{"compound": "Ba3SrBi2O", "space_group": "Immm", "method": "PBEsol", "electron effective mass [m0]": 0.12}
{"compound": "Mn2FeGe", "space_group": "F-43m", "method": "HSE06", "remark": "doubtful", "volume [Å³/atom]": 15}
{"compound": "MoRh", "space_group": "Cmmm", "method": "HSE06", "volume [Å³/atom]": 14}
{"compound": "CaNiSi2", "space_group": "R-3m, #166", "method": "HSE06", "lowest q = 0 optical phonon frequency ν_opt (minus sign if imaginary) [1/cm]": 131.2}
{"compound": "VNb5N6", "space_group": "R32, #155", "method": "PBEsol", "bulk modulus B0 [GPa]": 337}
{"compound": "Ba2SnS4", "space_group": "Ama2, #40", "method": "r2SCAN+D3(BJ)", "electron effective mass [m0]": 0.58}
{"compound": "zinc-blende AlSb", "system": "(110)-plane biaxial strain: +2.4%, cell clamped out of plane", "method": "PBEsol", "ΔE vs. the undeformed cell [meV atom⁻¹]": 12.79, "half-trace of the in-plane stress tensor (compression negative) [GPa]": 2.806}
{"compound": "In2GaAl2Sb5", "space_group": "R3m, #160", "system": "0.5 GPa", "method": "r2SCAN+D3(BJ)-ATM", "volume [Å³/atom]": 31}
{"compound": "SrPb2SnTe4", "space_group": "P4/mmm, #123", "method": "PBEsol", "volume [Å³/atom]": 34}
{"compound": "InSbF6", "space_group": "C2/m, #12", "method": "r²SCAN", "ΔEf [eV atom⁻¹]": -2.5}
{"compound": "TiSiO4", "space_group": "P63mc, #186", "method": "PBEsol", "remark": "without LO-TO splitting", "highest-frequency Γ mode without LO–TO splitting [1/cm]": 1129}
{"compound": "Ba2HgCu", "space_group": "R3m, #160", "method": "HISS", "average DOS within approximately ±0.2 eV of the Fermi level [states/eV per atom]": 0.822, "Fermi-surface average of vF [10⁵ m/s]": 3.848}
{"compound": "TiSi4TaC6", "space_group": "P3m1, #156", "system": "(10-10)-plane biaxial strain: +2.4%, cell clamped out of plane", "method": "r²SCAN", "remark": "doubtful", "electron-phonon coupling strength λ": 0.723, "electron MFP at 300 K [nm]": 3.271}
{"compound": "ZrCo3B", "space_group": "Pm-3m, #221", "method": "HISS", "remark": "doubtful: the average over energy may be far from the value at the Fermi level itself, and can even change the other way", "average DOS within approximately ±0.2 eV of the Fermi level [states/eV per atom]": 0.089}
{"compound": "VWSe3Te", "space_group": "P3m1, #156", "system": "at the lattice parameters of TaWSe3Te", "method": "r2SCAN+rVV10", "maximum site-projected spin moment [Bohr magnetons]": 1.109}
{"compound": "Ni3Ag3Sn2", "space_group": "P-6m2, #187", "method": "PBEsol", "bulk modulus B0 [GPa]": 133}